Task: estimate the PBE0-D3(BJ)//ωB97X-D3(BJ) result for the gas-phase dissociative ionization e⁻ + Zn(NEt2)2 → Zn(NEt2) + NEt2⁺ (rearranged) + 2 e⁻ (remark: not checked against measurements).
Answer: thermochemical threshold energy at 0 K 8.16 eV

Q: What does r2SCAN give for an H atom (neighbours Ga at 1.57 Å (which has 3 O), Zn at 1.93 Å (4 O); nearest O at 2.43 and 2.63 Å) at an O vacancy holding one H (charge 0; as H on metal; the missing O was bonded to 1 Ga and 3 Zn; nearest metals Zn at 1.7 Å, Ga at 1.8 Å, Zn at 2.0 Å, In at 3.2 Å and Ga at 3.5 Å) in amorphous In-Ga-Zn oxide (In:Ga:Zn = 3:2:1) (remark: not checked against measurements; a learned potential made the glass; this form is never the stable one in HSE06)?
A: The isotropic ¹H hyperfine coupling is 4.7 MHz, the principal ¹H hyperfine value (smallest in size) is 3.6 MHz, the principal ¹H hyperfine value (middle in size) is 3.9 MHz and the principal ¹H hyperfine value (largest in size) is 6.7 MHz.

Task: estimate the detailed balance with unit sticking on r2SCAN+rVV10//rev-vdW-DF2 result for AlH2(hfac)(ads) on Rh(111) (hfac: hexafluoroacetylacetonate) (remark: the same calculation in rev-vdW-DF2 missed its lab check on binding energies; some starts fell apart, so it may be short-lived; the slab's lower magnetic state isn't used).
Answer: log10 of the desorption rate constant in s⁻¹ (200 °C) -22.2, log10 of the desorption rate constant in s⁻¹ (300 °C) -15.0 and log10 of the desorption rate constant in s⁻¹ (400 °C) -9.9

Q: What does ωB97X-D3(BJ) give for gaseous Ru(NH2)⁻ (triplet, anion of: amidoruthenium) (remark: a ground state's spin is unsure)?
A: The harmonic wavenumber (mode 1 of 6 in ascending order) is 377 cm-1, the harmonic wavenumber (mode 2 of 6 in ascending order) is 519 cm-1, the harmonic wavenumber (mode 3 of 6 in ascending order) is 669 cm-1, the harmonic wavenumber (mode 4 of 6 in ascending order) is 1543 cm-1, the harmonic wavenumber (mode 5 of 6 in ascending order) is 3473 cm-1 and the harmonic wavenumber (mode 6 of 6 in ascending order) is 3560 cm-1.

Q: What does rev-vdW-DF2 give for SiBr4 on an otherwise clean Ir(111) surface (molecular adsorbate, areal density 0.98 nm⁻²) (remark: at best metastable, as a reacted form is lower in r2SCAN+rVV10)?
A: The shortest bond from adsorbate Si to surface Ir is 2.37 Å.

Q: What does r2SCAN give for V_O defect in the interface region of a-HfO2 on a-InGa3Zn2O8 (0.2 Å into the amorphous HfO2 from interface 1, total charge +2, reaction: H in the O vacancy + H on a nearby anion → the vacancy + H2) (remark: one path at one site in one model; the products have a lower arrangement; not checked against measurements)?
A: The reverse barrier is 0.36 eV.

Q: What does transition-state theory on r2SCAN+rVV10 give for the reaction Si-H + H2O → Si-OH + H2 of one molecule with one Si-H bond in amorphous SiN:H containing 20 at.% hydrogen (modeled as Si44N62H26) (for one typical Si–H bond of length 1.47 Å, with Si bound to 1 H and 3 N and the departing H bound to 1 Si) (remark: not checked against measurements; the glass is a bond-switching model; no tunnelling or back reaction)?
A: The log10 of the prefactor in s⁻¹ (including the zero-point term, 900 °C) is 13.1.

Task: estimate the r2SCAN+rVV10 result for glassy GeO2 (remark: a learned potential made the glass).
Answer: density 3.45 g/cm³

Q: What does PBEsol give for the polar Pca2₁ phase of ZrO2 with 3.12 cat.% Sr and compensating vacancies on 1.56% of O sites (lattice-matched to the polar phase's (111) plane under +3% biaxial strain, own minimum-energy orientation, cation disorder from a single Zr31SrO63 SQS) (remark: not checked against measurements)?
A: The shortest edge of the pseudocubic cell is 5.121 Å, the middle edge of the pseudocubic cell is 5.138 Å and the longest edge of the pseudocubic cell is 5.325 Å.

Task: estimate the HSE06-D3(BJ)//r2SCAN+rVV10 result for the reaction Hf* + 4 F* + NH3(g) → Hf vacancy + HfF4(NH3)(g) at a top Hf atom (originally bonded to 6 F) on (100) facet of HfF4 (1.52 nm² surface cell) (remark: not checked against measurements).
Answer: overall reaction energy per atom removed 2.17 eV

Task: estimate the DD-PBE0 result for interstitial hydrogen in amorphous indium gallium zinc oxide (In:Ga:Zn = 2:2:1) (sample mean, EF at the conduction-band edge, referenced to ½H2) (remark: a learned potential made the glass; the activation energy is too high, to judge by measurements).
Answer: lowest formation energy plus long-range migration barrier (charge +1) 0.70 eV

Task: estimate the ωB97M-V/SMD//B3LYP-D4 with 12 explicit outer waters result for the aqueous equilibrium [VOF3(OH)(H2O)]⁻ ⇌ [VO2F3]²⁻ + H2O + H⁺ (remark: this method missed its lab check; the method's mean absolute error on like measurements is 1.6 log units).
Answer: pKa at 25 °C 1.5 and standard Gibbs energy of reaction at 25 °C 8.3 kJ/mol

Q: What does ωB97M-V//r2SCAN+rVV10 give for the reaction NH2* + benzotriazole → C6H4N3* + NH3 on amorphous Si3N4 surface with 4.3 NH2 nm⁻² and 4.3 NH nm⁻² (1.16 nm² supercell) (remark: not checked against measurements; its edge-sharing tetrahedra may be unusually reactive; one patch of a glass that a learned potential made; the slab has a lower form)?
A: The reaction energy (from the separated reactants to the adsorbed products) is -0.71 eV, the reaction energy (from the separated reactants to the separated products) is -0.19 eV and the desorption energy of the gaseous product is 0.52 eV.

Q: What does r2SCAN give for hydrogen at an interstitial site complexed with an oxygen self-interstitial in monoclinic zirconium oxide (P2_1/c) (lowest-energy structure taken separately for each charge) (remark: not checked against measurements)?
A: The lowest principal value of the elastic dipole (positive if it expands the crystal) (charge -1, Fermi level at the valence band top) is 3.4 eV, the middle principal value of the elastic dipole (positive if it expands the crystal) (charge -1, Fermi level at the valence band top) is 5.6 eV and the highest principal value of the elastic dipole (positive if it expands the crystal) (charge -1, Fermi level at the valence band top) is 10.0 eV.

Task: estimate the LAK on r2SCAN geometries result for 3C-SiC (F-43m) with B on 3.7% of the C sites (1.8×10²¹ cm⁻³) (periodic array of neutral dopants, at the undoped r2SCAN lattice, no spin-orbit coupling) (remark: not checked against measurements; its carriers are neither clearly free nor bound; the valence band edge is ill-defined).
Answer: shift on doping of the lowest level into which the valence band edge splits (minority spin) -0.293 eV, spectral weight of the lowest level into which the valence band edge splits (minority spin) 45 %, shift on doping of the second-lowest level into which the valence band edge splits (minority spin) 0.537 eV and spectral weight of the second-lowest level into which the valence band edge splits (minority spin) 53 %

Q: What does HSE06 give for a carbon dopant on a silicon site complexed with hydrogen at an interstitial site in zincblende SiGe (F-43m) (an ordered alloy, charge 0, spin 1/2, about C3v symmetry, nucleus: Si with 4 Ge at 2.39 to 2.40 Å, 5.81 Å from the atom with the most spin, mean of 3 alike) (remark: the isotropic part lacks core polarization)?
A: The isotropic ²⁹Si hyperfine coupling a is -27.4 MHz and the axial ²⁹Si hyperfine coupling b (A∥ = a + 2b) is -2.77 MHz.

Task: estimate the RPBE ΔSCF on r2SCAN+rVV10 geometries result for a surface O atom (bonded to 2 Mo, and to B of the adsorbate; 0.6 Å above the adsorbate-free surface's top heavy atom) beside reacted BCl3 (split into BCl2 (on Mo and O) and Cl (on Mo)) on Mo(110)-(2×1)-O (θ = 1/2, 3-fold hollow sites) (adsorbate coverage of 0.89 per nm²) (remark: its lab check passed, but had no case like this; other products may be lower).
Answer: core-level O 1s binding energy (from the Fermi level, calibrated to one measured line) 531.59 eV

Task: estimate the PBEsol on rescaled r2SCAN geometries (VASP) result for Ge on Al's site at the intrinsic stacking fault on (111) in Al (Fm-3m) (remark: not checked against measurements).
Answer: segregation energy (on the site nearest the fault plane, negative if bound) -0.063 eV

Task: estimate the B3LYP-D4/C-PCM with no outer waters result for [MoF4(OH)2]2− in water (octahedral, S = 1).
Answer: O-H bond length of the most positive H 0.971 Å, zero-point energy 86.1 kJ/mol and coordination number of Mo 6

Q: What does r2SCAN+rVV10 give for a free-standing (011) film of 8 cation layers cut from polar orthorhombic (Pca21) Hf0.5Zr0.5O2 (polar axis c, Hf and Zr in alternate planes, with 3 H2O taken up on each face and 1 × (H⁺ taken off on the positive face and H⁺ added on the negative face) per 37 Å² cell) (remark: the same calculation in HSE06 missed its lab check; sensitive to the arrangement of H; the k-mesh can miss a band edge)?
A: The ionisation energy (from the bulk band edge, polarization's positive face) is 6.53 eV and the ionisation energy (from the bulk band edge, polarization's negative face) is 5.69 eV.

Q: What does LAK on r2SCAN geometries give for an O atom (neighbours In at 2.08 Å (which has 5 O), In at 2.21 Å (6 O), In at 2.28 Å (6 O), In at 2.61 Å (5 O); 3.07 Å from the defect) at an O vacancy holding one H (charge +1; as H on metal; the missing O was bonded to 3 In; nearest metals In at 2.1 Å, In at 2.3 Å, In at 2.5 Å, In at 3.1 Å and In at 3.2 Å) in amorphous InZnO_x (In/Zn = 5/1) (remark: such values missed their lab check; a learned potential made the glass)?
A: The quadrupole coupling C_Q of ¹⁷O is -1.71 MHz and the field-gradient asymmetry η is 0.59.

Q: What does CCSD(T) with measured sublimation enthalpies and rev-vdW-DF2's formation energy of the solid give for the reaction 6 AlH3(N(CH3)3)(g) + Ru(CO)4(g) → RuAl6(s) + 6 N(CH3)3(g) + 4 CO(g) + 9 H2(g)?
A: The reaction enthalpy at 298 K is -0.98 eV.

Q: What does r2SCAN give for hexagonal gallium(III) nitride (P6_3mc) (WZ, uniaxial strain ⊥ (10-10), laterally clamped)?
A: The strain energy (at 16.2% tensile strain) is 263.4 meV/atom, the strain energy (at 18% tensile strain) is 310.7 meV/atom and the strain energy (at 21% tensile strain) is 379.3 meV/atom.

Task: estimate the a collision-limit estimate on ωB97M(2)//PBE0-D3(BJ) result for the gas-phase reaction SiH(NMe2)3 → SiH(NMe2)2 + NMe2 (remark: not checked against measurements).
Answer: log10 of an upper bound on the high-pressure rate constant in s⁻¹ (200 °C) -24.7, log10 of an upper bound on the high-pressure rate constant in s⁻¹ (300 °C) -16.8 and log10 of an upper bound on the high-pressure rate constant in s⁻¹ (400 °C) -11.2